Simulation summary

Q: What does ωB97M-V//r2SCAN+rVV10 give for the reaction O-[C3H9Si]* + HfI4 → O-HfI3* + [C3H9Si]I at a full inhibitor layer of (dimethylamino)trimethylsilane (bound by SiMe3(NMe2) + H* → SiC3H9* + C2H7N; 2.8 per nm²), less one molecule per cell, on amorphous SiO2 with 4.1 OH per nm² (1.45 nm² cell) (remark: not checked against measurements; an unconfirmed saddle; one patch of a glass that a learned potential made; the slab has a lower form)?
A: The transition-state energy referenced to the reactants at infinite separation is 1.18 eV and the Ea from the adsorbed state is 2.15 eV.